Crystal	Symmetry	Case	Functional	Result	lab value
β-MnNi	-	-	r2SCAN+DMFT at 600 K with a fixed double counting	T_vis of a 10 nm metal film from DMFT 21 %; paramagnetic gap from the DMFT optics calculation 0.0 eV; DMFT optical spectral weight below 0.5 eV relative to band theory 41 %; DMFT absorption coefficient at 5000 nm 27.9 per μm; 5000 nm optical reflectivity within DMFT 84 %; flat-surface solar absorptivity calculated by DMFT 33.1 %	MnNi (L1_0, P4/mmm): band gap 0 eV (a metal, no gap)
Li₂Mg₃Si₂	R3m, No. 160	-	r2SCANh	atomic volume 18.2 Å3/atom	-
CsK(BH₄)₂	R3̄m, No. 166	-	r²SCAN	heat of formation -0.46 eV per atom	-
WC-type ZrSe	P-6m2	gap: HSE06, wavelength: 365, period: 100, width: 30, height: 150	PBEsol, with independent particles	n (film, λ = 365 nm) 2.68; Im(ñ) of the film at 365 nm 1.95	-